## manganese pyroantimonate in Fd-3m
r2SCAN+U results
ρ_calc: 5.89 g/cm3
energy relative to competing phases: 33 meV per atom

## WNi3P4 in P21/c
r2SCAN+rVV10 results
ρ_calc: 7.82 g/cm3
energy relative to competing phases: 44 meV per atom
crystal binding energy relative to isolated atoms: 5.13 eV/atom
DOS at EF: 0.29 per eV per atom

## CuNiGeO4 in Imma
r2SCAN+U results
ρ_calc: 6.05 g/cm3
energy relative to competing phases: 48 meV per atom

## iron sesquioxide in C2/m
r2SCAN+U+rVV10 results
ρ_calc: 4.79 g/cm3
energy relative to competing phases: 106 meV per atom
expt.: Fe2O3 (trigonal, R-3c): density = 5240 kg/m³ (293 K)

## Mn13Pd7Ga in I4mm
DFT-r2SCAN results
ρ_calc: 8.21 g/cm3
energy relative to competing phases: 37 meV per atom
crystal binding energy relative to isolated atoms: 3.86 eV/atom
DOS at EF: 0.30 per eV per atom

## Y2CoVN4 in Pmmm
DFT-r2SCAN results
ρ_calc: 6.06 g/cm3
energy relative to competing phases: 170 meV per atom
crystal binding energy relative to isolated atoms: 5.76 eV/atom
DOS at EF: 0.32 per eV per atom

## CsK2As in Fm-3m
r2SCAN+rVV10 results
ρ_calc: 3.47 g/cm3
energy relative to competing phases: -8 meV per atom
crystal binding energy relative to isolated atoms: 1.90 eV/atom

## Mg3IrO5 in C2/m
DFT-r2SCAN results
ρ_calc: 6.16 g/cm3
energy relative to competing phases: 131 meV per atom
crystal binding energy relative to isolated atoms: 5.11 eV/atom